SrCa2Zn3 intermetallic [#123] was studied in r²SCAN, where its unscreened plasma energy of free electrons equals 5.40 eV, its least unscreened plasma energy over polarisations equals 4.84 eV, its lowest plasmon equals 9.53 eV, its plasmonic quality −ε1/ε2 at 633 nm equals 0.47, its sunlight absorbed by an opaque piece equals 31 % and its daylight through a 10 nm film equals 39 %.
Within r²SCAN, YSc4 intermetallic [#139] is found to have an electrons per atom (filled shells, Y 4d) of 2.3, a band centre from the Fermi level (filled shells, Y 4d) of -0.94 eV, an electrons per atom (filled shells, Sc 3d) of 1.8 and a band centre from the Fermi level (filled shells, Sc 3d) of -0.87 eV.
double perovskite EuO6SbSr2 was studied in r²SCAN, where its mean Bader basin volume (Sr) equals 16.8 Å³, its mean Bader basin volume (Eu) equals 14.6 Å³, its mean Bader basin volume (Sb) equals 8.9 Å³ and its mean Bader basin volume (O) equals 14.5 Å³.
RaCdOSe [P63mc] was studied in r²SCAN+rVV10 shifted to the HSE06 gap, where its calculated onset above band gap equals 0.02 eV, its onset of direct absorption at 10 per μm equals 3.22 eV, its direct absorption at 589 nm equals 0.00 per μm and its efficiency of an ideal solar cell 0.5 μm thick by direct absorption equals 13.0 %.